Calculated properties

At the HSE06 hybrid DFT level, orthorhombic Au$_3$Ga$_2$B (space group Pmm2) (with the lattice vectors of Ir$_3$Ga$_2$B) shows a calculated band gap of 0.0 eV.
At the PET-OMat-S (machine-learned potential) level, trigonal Pd$_2$Zn$_3$ (space group P$\bar{3}$m1) shows a volume of 17 Å³/atom.
At the GGA-PBEsol level, orthorhombic SrCd$_2$AgZn (space group Fmm2) shows a calculated band gap of 0.0 eV.
According to GGA-PBEsol, trigonal Cs$_2$PbF$_6$ (space group P$\bar{3}$m1) (P = 3 GPa) (remark: doubtful) has a birefringence (extraordinary less ordinary index) of -0.026.
According to r2SCAN meta-GGA, tetragonal Sr$_2$HfSe$_4$ (space group I4/mmm) (remark: doubtful) has an electron effective mass of 0.23 m_e.
According to HSE06 hybrid DFT, hexagonal AgCuGa$_2$O$_4$ (space group P$\bar{6}$m2) (P = 4.5 GPa) has a lowest optical phonon at the zone centre (negative if imaginary) of 38.81 cm⁻¹.
At the mBEEF level, orthorhombic Ag$_2$In (space group Pmmn) shows a density of states within about 0.2 eV of the Fermi level of 0.262 states/eV per atom.
At the GGA-PBEsol level, trigonal V$_2$TiSiC$_4$ (space group P3m1) (+1.5% axial strain in the [0001] direction) (remark: without LO-TO splitting) shows a highest zone-center phonon of 734 cm-1.
At the MGGAC level, rhombohedral Sn$_3$TeSe$_5$ (space group R3) shows a calculated smallest direct gap of 1.297 eV.
According to r2SCAN meta-GGA, monoclinic NiPd$_5$Ag$_2$ (space group P2/m) has a calculated band gap of 0.0 eV.
At the HSE06+D3(BJ) level, trigonal ZrPt$_3$S$_8$ (space group P$\bar{3}$m1) shows a formation energy of -0.8 eV/atom.
At the HSE06 hybrid DFT level, orthorhombic Mo$_2$AlRh (space group Cmmm) (with the lattice vectors of Mo$_2$IrRh) shows a calculated band gap of 0.0 eV.